harmonic transition-state theory on r2SCAN+rVV10//rev-vdW-DF2 gives CO(ads) → C(ads) + O(ads) on Mo(110) covered with 8.9 C atoms nm⁻² (1.12 nm² cell) (remark: the same calculation in rev-vdW-DF2 missed its lab check on clean surfaces' barriers; the layer has a lower arrangement that the search missed; the surface itself rearranges; the layer rearranges into a higher form than its reference, and a lower one may exist; may include a further rebuilding of the surface; any barrier to entering the layer is left out) a log₁₀ of the reaction probability per gas-surface collision at 300 °C, without blocking by the layer of 0.0.

harmonic transition-state theory on optB88-vdW//rev-vdW-DF2 gives the reaction Rh(acac)3* → Rh(CH3C(O)CHC(CH2)O)(acac)2* + H* on Rh(111) precovered with 2.5 CH3 per nm² (1.57 nm² cell, acac: acetylacetonate) (remark: the same calculation in rev-vdW-DF2 missed its lab check on clean surfaces' barriers; the search may have missed a lower arrangement of the layer; any barrier to entering the layer is left out; may be too fast, as any rise to the separated fragments isn't counted) a log₁₀ of the reaction probability per gas-surface collision at 300 °C, without blocking by the layer of 0.0.

harmonic transition-state theory on optB88-vdW//rev-vdW-DF2 predicts that the dissociation of adsorbed N₂H₄ into adsorbed NH₂NH and H on O-precovered Ru(0001) (11.8 O atoms per nm²) (1.02 nm² cell) (remark: the same calculation in rev-vdW-DF2 missed its lab check on clean surfaces' barriers; any barrier to entering the layer is left out) has a log₁₀ of the reaction probability per gas-surface collision at 300 °C, without blocking by the layer of -3.1.

harmonic transition-state theory on r2SCAN+rVV10//rev-vdW-DF2 gives AlHCl₂* dissociation to AlHCl* + Cl* at the (111) surface of iridium (remark: the same calculation in rev-vdW-DF2 missed its lab check on barriers) a log10 of the reaction probability per incident gas molecule at 300 °C of 0.0.

harmonic transition-state theory on rev-vdW-DF2 gives AlH(CH₃)₂* dissociation to AlH(CH₃)* and CH₃* on the Al-terminated θ-CuAl₂(001) surface at a precoverage of 6.8 CH₃ nm⁻² (1.46 nm² cell) (remark: this method missed its lab check on clean surfaces' barriers; the saddle has no imaginary mode on a rigid slab; the surface itself rearranges; the layer rearranges into a higher form than its reference, and a lower one may exist) a log₁₀ of the reaction probability per gas-surface collision at 300 °C, without blocking by the layer of -4.2.

harmonic transition-state theory on RPBE//rev-vdW-DF2 predicts that the reaction CO2* → CO* + O* on Al/Ni-terminated NiAl(110) precovered with 4.3 CO per nm² (0.94 nm² cell) (remark: any barrier to entering the layer is left out; the saddle is mainly another motion than the bond's breaking) has a log₁₀ of the reaction probability per gas-surface collision at 300 °C, without blocking by the layer of -9.0.

harmonic transition-state theory on RPBE//rev-vdW-DF2 predicts that Si₃H₈* → SiH₃SiH₂SiH₂* + H* on O-precovered, Si-terminated tetragonal MoSi₂(112) (12.1 O/nm²) (1.24 nm² cell) (remark: the layer has a lower arrangement that the search missed; the surface itself rearranges; may include a further rebuilding of the surface; any barrier to entering the layer is left out; the saddle is mainly another motion than the bond's breaking) has a log₁₀ of the reaction probability per gas-surface collision at 300 °C, without blocking by the layer of -16.1.